First-principles data

We ran binary-encounter-Bethe (BEB) theory on Hartree-Fock orbitals with an ωB97M-V threshold on gaseous AlI3 (name: aluminium triiodide) (remark: not checked against measurements) and found that its peak value of the total electron ionisation cross-section Q_ion is 17.9 Å² and its electron impact energy at maximum σ_ion is 54 eV. When gaseous Ru(NMe2) (name: (dimethylamido)ruthenium) is calculated with binary-encounter-Bethe (BEB) theory on Hartree-Fock orbitals with an ωB97M-V threshold (remark: not checked against measurements; its ionization threshold is unsure; Hartree-Fock's electronic state may differ from DFT's), the peak value of the total electron ionisation cross-section Q_ion is 14.9 Å² and the electron impact energy at maximum σ_ion is 72 eV. We ran binary-encounter-Bethe (BEB) theory on Hartree-Fock orbitals with an ωB97M-V threshold on gaseous Al(EtCp) (name: (ethylcyclopentadienyl)aluminium) (remark: not checked against measurements) and found that its peak value of the total electron ionisation cross-section Q_ion is 19.2 Å² and its electron impact energy at maximum σ_ion is 67 eV. When gaseous AgCl(C2H4) (name: chloro(ethylene)silver) is calculated with binary-encounter-Bethe (BEB) theory on Hartree-Fock orbitals with an ωB97M-V threshold (remark: not checked against measurements; Hartree-Fock's electronic state may differ from DFT's), the peak value of the total electron ionisation cross-section Q_ion is 13.4 Å² and the electron impact energy at maximum σ_ion is 74 eV. We ran binary-encounter-Bethe (BEB) theory on Hartree-Fock orbitals with an ωB97M-V threshold on gaseous IrOF3 (name: trifluorooxoiridium) (remark: not checked against measurements; Hartree-Fock's electronic state may differ from DFT's) and found that its peak value of the total electron ionisation cross-section Q_ion is 7.96 Å² and its electron impact energy at maximum σ_ion is 116 eV. We ran binary-encounter-Bethe (BEB) theory on Hartree-Fock orbitals with an ωB97M-V threshold on gaseous TaCl4I (name: tetrachloroiodotantalum) (remark: not checked against measurements; Hartree-Fock's electronic state may differ from DFT's) and found that its peak value of the total electron ionisation cross-section Q_ion is 20.1 Å² and its electron impact energy at maximum σ_ion is 68 eV. When gaseous InMe(OiPr) (name: isopropoxo(methyl)indium) is calculated with binary-encounter-Bethe (BEB) theory on Hartree-Fock orbitals with an ωB97M-V threshold (remark: not checked against measurements), the peak value of the total electron ionisation cross-section Q_ion is 16.6 Å² and the electron impact energy at maximum σ_ion is 78 eV. When gaseous V(OH)4 (name: tetrahydroxovanadium) is calculated with binary-encounter-Bethe (BEB) theory on Hartree-Fock orbitals with an ωB97M-V threshold (remark: not checked against measurements; its ionization threshold is unsure; Hartree-Fock's electronic state may differ from DFT's), the peak value of the total electron ionisation cross-section Q_ion is 9.88 Å² and the electron impact energy at maximum σ_ion is 100 eV. We ran binary-encounter-Bethe (BEB) theory on Hartree-Fock orbitals with an ωB97M-V threshold on gaseous Ga(EtCp) (name: (ethylcyclopentadienyl)gallium) (remark: not checked against measurements) and found that its peak value of the total electron ionisation cross-section Q_ion is 19.3 Å² and its electron impact energy at maximum σ_ion is 72 eV. When gaseous AlCl(NHMe) (name: chloro(methylamido)aluminium) is calculated with binary-encounter-Bethe (BEB) theory on Hartree-Fock orbitals with an ωB97M-V threshold (remark: not checked against measurements), the peak value of the total electron ionisation cross-section Q_ion is 11.3 Å² and the electron impact energy at maximum σ_ion is 68 eV. When gaseous Rh(iPr-amd)(CO) (name: carbonyl(N,N'-diisopropylacetamidinato)rhodium) is calculated with binary-encounter-Bethe (BEB) theory on Hartree-Fock orbitals with an ωB97M-V threshold (remark: not checked against measurements; Hartree-Fock's electronic state may differ from DFT's), the peak value of the total electron ionisation cross-section Q_ion is 32.5 Å² and the electron impact energy at maximum σ_ion is 80 eV. When gaseous Ru(CO)4 (name: tetracarbonylruthenium) is calculated with binary-encounter-Bethe (BEB) theory on Hartree-Fock orbitals with an ωB97M-V threshold (remark: not checked against measurements; Hartree-Fock's electronic state may differ from DFT's), the peak value of the total electron ionisation cross-section Q_ion is 15.3 Å² and the electron impact energy at maximum σ_ion is 92 eV. When gaseous IrI3 (name: iridium triiodide) is calculated with binary-encounter-Bethe (BEB) theory on Hartree-Fock orbitals with an ωB97M-V threshold (remark: not checked against measurements; its ionization threshold is unsure; Hartree-Fock's electronic state may differ from DFT's; a ground state's spin is unsure), the peak value of the total electron ionisation cross-section Q_ion is 21.0 Å² and the electron impact energy at maximum σ_ion is 58 eV. We ran binary-encounter-Bethe (BEB) theory on Hartree-Fock orbitals with an ωB97M-V threshold on gaseous Hf(SH)3 (name: tris(sulfanyl)hafnium) (remark: not checked against measurements; Hartree-Fock's electronic state may differ from DFT's) and found that its peak value of the total electron ionisation cross-section Q_ion is 16.2 Å² and its electron impact energy at maximum σ_ion is 62 eV. When gaseous V(OiPr) (name: isopropoxovanadium) is calculated with binary-encounter-Bethe (BEB) theory on Hartree-Fock orbitals with an ωB97M-V threshold (remark: not checked against measurements; Hartree-Fock's electronic state may differ from DFT's), the peak value of the total electron ionisation cross-section Q_ion is 13.4 Å² and the electron impact energy at maximum σ_ion is 76 eV. We ran binary-encounter-Bethe (BEB) theory on Hartree-Fock orbitals with an ωB97M-V threshold on gaseous FeCl(CO)2 (name: dicarbonylchloroiron) (remark: not checked against measurements; Hartree-Fock's electronic state may differ from DFT's; a ground state's spin is unsure) and found that its peak value of the total electron ionisation cross-section Q_ion is 10.9 Å² and its electron impact energy at maximum σ_ion is 89 eV. When gaseous BHMe2 (name: dimethylborane) is calculated with binary-encounter-Bethe (BEB) theory on Hartree-Fock orbitals with an ωB97M-V threshold (remark: not checked against measurements), the peak value of the total electron ionisation cross-section Q_ion is 8.23 Å² and the electron impact energy at maximum σ_ion is 72 eV. When gaseous AsOCl2 (name: dichlorooxoarsenic) is calculated with binary-encounter-Bethe (BEB) theory on Hartree-Fock orbitals with an ωB97M-V threshold (remark: not checked against measurements; its ionization threshold is unsure), the peak value of the total electron ionisation cross-section Q_ion is 9.96 Å² and the electron impact energy at maximum σ_ion is 76 eV. We ran binary-encounter-Bethe (BEB) theory on Hartree-Fock orbitals with an ωB97M-V threshold on gaseous InMe2(OH2) (name: aquadimethylindium) (remark: not checked against measurements) and found that its peak value of the total electron ionisation cross-section Q_ion is 13.0 Å² and its electron impact energy at maximum σ_ion is 74 eV. We ran binary-encounter-Bethe (BEB) theory on Hartree-Fock orbitals with an ωB97M-V threshold on gaseous GeOI (name: iodooxogermanium) (remark: not checked against measurements; its ionization threshold is unsure) and found that its peak value of the total electron ionisation cross-section Q_ion is 9.30 Å² and its electron impact energy at maximum σ_ion is 61 eV. We ran binary-encounter-Bethe (BEB) theory on Hartree-Fock orbitals with an ωB97M-V threshold on gaseous SnMe2(OH) (name: hydroxodimethyltin) (remark: not checked against measurements) and found that its peak value of the total electron ionisation cross-section Q_ion is 11.6 Å² and its electron impact energy at maximum σ_ion is 71 eV. When gaseous InMe2(NSi2H6) (name: (disilylamido)dimethylindium) is calculated with binary-encounter-Bethe (BEB) theory on Hartree-Fock orbitals with an ωB97M-V threshold (remark: not checked against measurements), the peak value of the total electron ionisation cross-section Q_ion is 19.9 Å² and the electron impact energy at maximum σ_ion is 70 eV. When gaseous IrCp(N2) (name: (cyclopentadienyl)(dinitrogen)iridium) is calculated with binary-encounter-Bethe (BEB) theory on Hartree-Fock orbitals with an ωB97M-V threshold (remark: not checked against measurements; Hartree-Fock's electronic state may differ from DFT's), the peak value of the total electron ionisation cross-section Q_ion is 19.6 Å² and the electron impact energy at maximum σ_ion is 76 eV. When gaseous CFClBr2 (name: dibromochlorofluoromethane) is calculated with binary-encounter-Bethe (BEB) theory on Hartree-Fock orbitals with an ωB97M-V threshold (remark: not checked against measurements), the peak value of the total electron ionisation cross-section Q_ion is 12.6 Å² and the electron impact energy at maximum σ_ion is 74 eV.